First-principles data

Within r²SCAN, Pd₄PtIn₅ (P4/mmm, no. 123) is found to have an imaginary part of the dielectric constant due to interband transitions at 3 eV of 9.4 and an imaginary part of the dielectric constant due to interband transitions at 5 eV of 7.2.
Within r²SCAN, Y6PdZn5 (Immm) is found to have a C44 of 40.5 GPa, a C55 of 26.5 GPa and a C66 of 43.9 GPa.
Within r2SCAN+U, MnPO4 (Pnma) is found to have a D_calc of 3.60 g/cm³. When it is measured, the density is 3.4 g/cm³ (purpurite).
LaYGaSi (Amm2, no. 38) was studied in r²SCAN, where its mean atomic volume equals 25.0 Å³/atom.
Within r2SCAN+rVV10, Cs4CuSb2Br12 (C2/m) is found to have a minimum copper–bromine bond distance d_min of 2.49 Å, a minimum antimony–bromine bond distance d_min of 2.64 Å and a minimum cesium–bromine bond distance d_min of 3.77 Å.
Within r2SCAN+U, K2Cu3ZrF12 (C2) is found to have an energy above the convex hull of 59 meV/atom and a D_calc of 3.28 g/cm³.
Within r²SCAN, Nb6CP2 (P21/c) is found to have a ratio of absorption cross-section to particle volume for a small sphere suspended in water at wavelengths of 400 to 700 nm of 12 μm²/μm³ and a ratio of absorption cross-section to particle volume for a small sphere suspended in water at wavelengths of 700 to 1350 nm of 4.1 μm²/μm³.
Within r²SCAN, Sc₅GeSe₅ (C2/m, no. 12) is found to have an unscreened free-electron (Drude) plasma energy of 2.82 eV, a lowest principal unscreened plasma frequency of 2.57 eV, an energy of the lowest plasmon mode of 0.90 eV, an energy width of the transparent range above the plasmon of 0.16 eV, a solar absorptance of an opaque sample of 66 % and a visible transmittance T_vis at a film thickness of 10 nm of 47 %.